First-principles data

| Compound | Symmetry | Case | Method | Remark | Result |
|---|---|---|---|---|---|
| wurtzite AlN | P63mc | Ti on Al's site next to Zn on Al's site, charge +1, spin 1/2, about Cs symmetry, nucleus: N with 4 Al at 1.89 to 1.90 Å, 2.93 Å from the atom with the most spin | r2SCAN on HSE06 geometries | in a test radical the isotropic part was over 25% off the all-electron value | isotropic ¹⁴N hyperfine coupling a 3.78 MHz; axial ¹⁴N hyperfine coupling b (A∥ = a + 2b) 2.89 MHz |
| alpha-GaN | - | substitutional iridium on the gallium site, charge +1, spin 1/2, about Cs symmetry, nucleus: N with 3 Ga at 1.94 to 1.99 Å and 1 Ir at 1.99 Å, 1.99 Å from the atom with the most spin, mean of 2 alike | DD-PBE0 on HSE06 geometries | - | isotropic ¹⁴N hyperfine coupling a 15.7 MHz; axial ¹⁴N hyperfine coupling b (A∥ = a + 2b) 6.54 MHz; quadrupole coupling eQVzz/h of ¹⁴N 1.12 MHz; net spin on the atom (in its Voronoi cell) 0.120 electrons |
| h-BN | - | complex of substitutional silicon on the boron site and a boron-on-nitrogen antisite defect, at the measured lattice, charge 0, spin 1/2, about Cs symmetry, nucleus: N with 3 B at 1.43 to 1.46 Å, 2.73 Å from the atom with the most spin, mean of 2 alike | PBEsol on HSE06 geometries | - | isotropic ¹⁴N hyperfine coupling a -0.42 MHz; axial ¹⁴N hyperfine coupling b (A∥ = a + 2b) 0.92 MHz; quadrupole coupling eQVzz/h of ¹⁴N 0.46 MHz; net spin on the atom (in its Voronoi cell) 0.017 electrons |
| HfO2 | Pca21 | Al on Hf's site next to N on O's site, charge -1, spin 1/2, on the O site with 3 Hf at a mean 2.10 Å, about C1 symmetry, nucleus: N with 1 Al at 1.97 Å and 2 Hf at 2.22 to 2.23 Å, part of the defect and with the most spin | r2SCAN on HSE06 geometries | the electron may be partly the host's own; in a test radical the isotropic part was over 25% off the all-electron value | isotropic ¹⁴N hyperfine coupling a 47.9 MHz; axial ¹⁴N hyperfine coupling b (A∥ = a + 2b) 38.1 MHz |
| m-ZrO₂ | - | complex of substitutional yttrium on the zirconium site and substitutional nitrogen on the oxygen site, charge -1, spin 1/2, on the O site with 4 Zr at a mean 2.21 Å, about C1 symmetry, nucleus: N with 3 Zr at 2.17 to 2.25 Å and 1 Y at 2.46 Å, part of the defect and with the most spin | PBEsol on HSE06 geometries | this charge is never the stable one | isotropic ¹⁴N hyperfine coupling a 13.7 MHz; axial ¹⁴N hyperfine coupling b (A∥ = a + 2b) 31.3 MHz; quadrupole coupling eQVzz/h of ¹⁴N 5.32 MHz; net spin on the atom (in its Voronoi cell) 0.716 electrons |
| β-Si₃N₄ | #176 | substitutional vanadium on the silicon site, charge 0, spin 1/2, about Cs symmetry, nucleus: N with 3 Si at 1.73 to 1.74 Å, 4.22 Å from the atom with the most spin, mean of 2 alike | HSE06 | - | isotropic ¹⁴N hyperfine coupling a 0.72 MHz; axial ¹⁴N hyperfine coupling b (A∥ = a + 2b) 0.12 MHz; quadrupole coupling eQVzz/h of ¹⁴N -2.33 MHz; field-gradient asymmetry η 0.14; net spin on the atom (in its Voronoi cell) 0.001 electrons |
| Si₂N₂O | #36 | substitutional bismuth on the silicon site, charge -2, spin 1/2, about C1 symmetry, nucleus: N with 2 Si at 1.67 to 1.68 Å and 1 Bi at 2.24 Å, 2.24 Å from the atom with the most spin | PBEsol on HSE06 geometries | this charge is never the stable one | isotropic ¹⁴N hyperfine coupling a 8.98 MHz; axial ¹⁴N hyperfine coupling b (A∥ = a + 2b) 1.61 MHz; quadrupole coupling eQVzz/h of ¹⁴N -2.13 MHz; net spin on the atom (in its Voronoi cell) 0.042 electrons |